gaseous Ru(PF3)2, name: bis(trifluorophosphine)ruthenium by binary-encounter-Bethe (BEB) theory on Hartree-Fock orbitals with an ωB97M-V threshold (remark: not checked against measurements; Hartree-Fock's electronic state may differ from DFT's; a ground state's spin is unsure) -> electron-impact ionization rate coefficient (Maxwellian electrons, kT = 2 eV) 3.9e-16 m³/s, electron-impact ionization rate coefficient (Maxwellian electrons, kT = 3 eV) 2.6e-15 m³/s, electron-impact ionization rate coefficient (Maxwellian electrons, kT = 5 eV) 1.5e-14 m³/s, electron-impact ionization rate coefficient (Maxwellian electrons, kT = 10 eV) 8.3e-14 m³/s
gaseous TeMe(NHMe), name: methyl(methylamido)tellurium by binary-encounter-Bethe (BEB) theory on Hartree-Fock orbitals with an ωB97M-V threshold (remark: not checked against measurements) -> electron-impact ionization rate coefficient (Maxwellian electrons, kT = 2 eV) 8.9e-16 m³/s, electron-impact ionization rate coefficient (Maxwellian electrons, kT = 3 eV) 5.1e-15 m³/s, electron-impact ionization rate coefficient (Maxwellian electrons, kT = 5 eV) 2.5e-14 m³/s, electron-impact ionization rate coefficient (Maxwellian electrons, kT = 10 eV) 1.1e-13 m³/s
gaseous ZnF(OH), name: fluoro(hydroxo)zinc by binary-encounter-Bethe (BEB) theory on Hartree-Fock orbitals with an ωB97M-V threshold (remark: not checked against measurements) -> electron-impact ionization rate coefficient (Maxwellian electrons, kT = 2 eV) 3.9e-17 m³/s, electron-impact ionization rate coefficient (Maxwellian electrons, kT = 3 eV) 4.4e-16 m³/s, electron-impact ionization rate coefficient (Maxwellian electrons, kT = 5 eV) 3.9e-15 m³/s, electron-impact ionization rate coefficient (Maxwellian electrons, kT = 10 eV) 2.6e-14 m³/s
gaseous HfH3Cl, name: chlorotrihydridohafnium by binary-encounter-Bethe (BEB) theory on Hartree-Fock orbitals with an ωB97M-V threshold (remark: not checked against measurements; Hartree-Fock's electronic state may differ from DFT's) -> electron-impact ionization rate coefficient (Maxwellian electrons, kT = 2 eV) 2e-16 m³/s, electron-impact ionization rate coefficient (Maxwellian electrons, kT = 3 eV) 1.9e-15 m³/s, electron-impact ionization rate coefficient (Maxwellian electrons, kT = 5 eV) 1.3e-14 m³/s, electron-impact ionization rate coefficient (Maxwellian electrons, kT = 10 eV) 6.8e-14 m³/s
gaseous FeCl(CO)3, name: tricarbonylchloroiron by binary-encounter-Bethe (BEB) theory on Hartree-Fock orbitals with an ωB97M-V threshold (remark: not checked against measurements; Hartree-Fock's electronic state may differ from DFT's; a ground state's spin is unsure) -> electron-impact ionization rate coefficient (Maxwellian electrons, kT = 2 eV) 2.5e-16 m³/s, electron-impact ionization rate coefficient (Maxwellian electrons, kT = 3 eV) 2e-15 m³/s, electron-impact ionization rate coefficient (Maxwellian electrons, kT = 5 eV) 1.3e-14 m³/s, electron-impact ionization rate coefficient (Maxwellian electrons, kT = 10 eV) 7.5e-14 m³/s
gaseous Ta(iPr)Cl4, name: tetrachloro(isopropyl)tantalum by binary-encounter-Bethe (BEB) theory on Hartree-Fock orbitals with an ωB97M-V threshold (remark: not checked against measurements; Hartree-Fock's electronic state may differ from DFT's) -> electron-impact ionization rate coefficient (Maxwellian electrons, kT = 2 eV) 3.2e-16 m³/s, electron-impact ionization rate coefficient (Maxwellian electrons, kT = 3 eV) 3.3e-15 m³/s, electron-impact ionization rate coefficient (Maxwellian electrons, kT = 5 eV) 2.6e-14 m³/s, electron-impact ionization rate coefficient (Maxwellian electrons, kT = 10 eV) 1.5e-13 m³/s
gaseous ZnMe2(PH3), name: dimethyl(phosphine)zinc by binary-encounter-Bethe (BEB) theory on Hartree-Fock orbitals with an ωB97M-V threshold (remark: not checked against measurements) -> electron-impact ionization rate coefficient (Maxwellian electrons, kT = 2 eV) 4.1e-16 m³/s, electron-impact ionization rate coefficient (Maxwellian electrons, kT = 3 eV) 3.2e-15 m³/s, electron-impact ionization rate coefficient (Maxwellian electrons, kT = 5 eV) 2e-14 m³/s, electron-impact ionization rate coefficient (Maxwellian electrons, kT = 10 eV) 1e-13 m³/s
gaseous Zr(CH2SiMe3)Cl3, name: trichloro(trimethylsilylmethyl)zirconium by binary-encounter-Bethe (BEB) theory on Hartree-Fock orbitals with an ωB97M-V threshold (remark: not checked against measurements; Hartree-Fock's electronic state may differ from DFT's) -> electron-impact ionization rate coefficient (Maxwellian electrons, kT = 2 eV) 4e-16 m³/s, electron-impact ionization rate coefficient (Maxwellian electrons, kT = 3 eV) 4e-15 m³/s, electron-impact ionization rate coefficient (Maxwellian electrons, kT = 5 eV) 3.1e-14 m³/s, electron-impact ionization rate coefficient (Maxwellian electrons, kT = 10 eV) 1.8e-13 m³/s
gaseous Ni(C2H4)(CO), name: carbonyl(ethylene)nickel by binary-encounter-Bethe (BEB) theory on Hartree-Fock orbitals with an ωB97M-V threshold (remark: not checked against measurements; its ionization threshold is unsure; Hartree-Fock's electronic state may differ from DFT's) -> electron-impact ionization rate coefficient (Maxwellian electrons, kT = 2 eV) 3.7e-16 m³/s, electron-impact ionization rate coefficient (Maxwellian electrons, kT = 3 eV) 2.2e-15 m³/s, electron-impact ionization rate coefficient (Maxwellian electrons, kT = 5 eV) 1.3e-14 m³/s, electron-impact ionization rate coefficient (Maxwellian electrons, kT = 10 eV) 6.5e-14 m³/s
gaseous FeCl2(CO)2, name: dicarbonyldichloroiron by binary-encounter-Bethe (BEB) theory on Hartree-Fock orbitals with an ωB97M-V threshold (remark: not checked against measurements; Hartree-Fock's electronic state may differ from DFT's) -> electron-impact ionization rate coefficient (Maxwellian electrons, kT = 2 eV) 3.2e-16 m³/s, electron-impact ionization rate coefficient (Maxwellian electrons, kT = 3 eV) 2.7e-15 m³/s, electron-impact ionization rate coefficient (Maxwellian electrons, kT = 5 eV) 1.7e-14 m³/s, electron-impact ionization rate coefficient (Maxwellian electrons, kT = 10 eV) 9.1e-14 m³/s
gaseous Fe(CO)3(N2), name: tricarbonyl(dinitrogen)iron by binary-encounter-Bethe (BEB) theory on Hartree-Fock orbitals with an ωB97M-V threshold (remark: not checked against measurements; Hartree-Fock's electronic state may differ from DFT's) -> electron-impact ionization rate coefficient (Maxwellian electrons, kT = 2 eV) 4.8e-16 m³/s, electron-impact ionization rate coefficient (Maxwellian electrons, kT = 3 eV) 2.5e-15 m³/s, electron-impact ionization rate coefficient (Maxwellian electrons, kT = 5 eV) 1.3e-14 m³/s, electron-impact ionization rate coefficient (Maxwellian electrons, kT = 10 eV) 7e-14 m³/s
gaseous ScCl3, name: scandium trichloride by binary-encounter-Bethe (BEB) theory on Hartree-Fock orbitals with an ωB97M-V threshold (remark: not checked against measurements; Hartree-Fock's electronic state may differ from DFT's) -> electron-impact ionization rate coefficient (Maxwellian electrons, kT = 2 eV) 1.7e-16 m³/s, electron-impact ionization rate coefficient (Maxwellian electrons, kT = 3 eV) 1.9e-15 m³/s, electron-impact ionization rate coefficient (Maxwellian electrons, kT = 5 eV) 1.5e-14 m³/s, electron-impact ionization rate coefficient (Maxwellian electrons, kT = 10 eV) 8.4e-14 m³/s
gaseous HfCl3(acac), name: (acetylacetonato)trichlorohafnium by binary-encounter-Bethe (BEB) theory on Hartree-Fock orbitals with an ωB97M-V threshold (remark: not checked against measurements; Hartree-Fock's electronic state may differ from DFT's) -> electron-impact ionization rate coefficient (Maxwellian electrons, kT = 2 eV) 3.9e-16 m³/s, electron-impact ionization rate coefficient (Maxwellian electrons, kT = 3 eV) 3.8e-15 m³/s, electron-impact ionization rate coefficient (Maxwellian electrons, kT = 5 eV) 2.8e-14 m³/s, electron-impact ionization rate coefficient (Maxwellian electrons, kT = 10 eV) 1.6e-13 m³/s
gaseous nBu, name: butyl radical by binary-encounter-Bethe (BEB) theory on Hartree-Fock orbitals with an ωB97M-V threshold (remark: not checked against measurements) -> electron-impact ionization rate coefficient (Maxwellian electrons, kT = 2 eV) 2.7e-16 m³/s, electron-impact ionization rate coefficient (Maxwellian electrons, kT = 3 eV) 2e-15 m³/s, electron-impact ionization rate coefficient (Maxwellian electrons, kT = 5 eV) 1.3e-14 m³/s, electron-impact ionization rate coefficient (Maxwellian electrons, kT = 10 eV) 7.1e-14 m³/s
gaseous IrF4, name: iridium tetrafluoride by binary-encounter-Bethe (BEB) theory on Hartree-Fock orbitals with an ωB97M-V threshold (remark: not checked against measurements; Hartree-Fock's electronic state may differ from DFT's) -> electron-impact ionization rate coefficient (Maxwellian electrons, kT = 2 eV) 1.3e-17 m³/s, electron-impact ionization rate coefficient (Maxwellian electrons, kT = 3 eV) 2.2e-16 m³/s, electron-impact ionization rate coefficient (Maxwellian electrons, kT = 5 eV) 2.9e-15 m³/s, electron-impact ionization rate coefficient (Maxwellian electrons, kT = 10 eV) 2.7e-14 m³/s
gaseous SeCl(SH), name: chloro(sulfanyl)selenium by binary-encounter-Bethe (BEB) theory on Hartree-Fock orbitals with an ωB97M-V threshold (remark: not checked against measurements) -> electron-impact ionization rate coefficient (Maxwellian electrons, kT = 2 eV) 3.8e-16 m³/s, electron-impact ionization rate coefficient (Maxwellian electrons, kT = 3 eV) 2.9e-15 m³/s, electron-impact ionization rate coefficient (Maxwellian electrons, kT = 5 eV) 1.8e-14 m³/s, electron-impact ionization rate coefficient (Maxwellian electrons, kT = 10 eV) 8.6e-14 m³/s